hafnium tritelluride (HfTe3) [No. 11] was studied in r2SCAN+rVV10, where its E_exf equals 24.0 meV/Å^2 and its non-dispersion part of the exfoliation energy equals 6.59 meV/Å^2.

Within r2SCAN+rVV10, PtTe [R-3m] is found to have an E_exf of 41.3 meV/Å^2 and a non-dispersion part of the exfoliation energy of 18.58 meV/Å^2.

MnNi2Te3 [No. 11] was studied in r2SCAN+rVV10, where its E_exf equals 26.0 meV/Å^2 and its non-dispersion part of the exfoliation energy equals 7.72 meV/Å^2.

CrNbSe5 [P21/m] was studied in r2SCAN+rVV10, where its E_exf equals 27.39 meV/Å^2.

Within r2SCAN+rVV10, 2H-tantalum disulfide [No. 194] is found to have an E_exf of 22.54 meV/Å^2 and a non-dispersion part of the exfoliation energy of 4.3 meV/Å^2.

IrPrBr [No. 164] was studied in r2SCAN+rVV10, where its E_exf equals 13.26 meV/Å^2.

Within r2SCAN+rVV10, In2Te5(II) [C2/c] is found to have an E_exf of 18.7 meV/Å^2.

Within r2SCAN+D3, beta-GaS [P63/mmc] is found to have an E_exf of 16.9 meV/Å^2.

Ta7S12 [No. 12] was studied in r2SCAN+rVV10, where its E_exf equals 27.1 meV/Å^2 and its non-dispersion part of the exfoliation energy equals 5.7 meV/Å^2.

γ-gallium selenide was studied in vdW-DF3-opt2, where its E_exf equals 16.8 meV/Å^2, its monolayer ionization potential equals 6.052 eV, its 2D magnetization M2D of a freestanding layer equals 0 μB per nm², its calculated monolayer Eg,dir − Eg equals 0.12 eV and its calculated ΔEg (free-standing 1L − bulk) equals 1.30 eV.

manganese bismuth telluride (Bi2MnTe4) [No. 166] was studied in r2SCAN+rVV10, where its E_exf equals 18.9 meV/Å^2.

Within r2SCAN+rVV10, manganese phosphorus trisulfide (MnPS3) [No. 12] is found to have an E_exf of 16.4 meV/Å^2 and a non-dispersion part of the exfoliation energy of 2.97 meV/Å^2.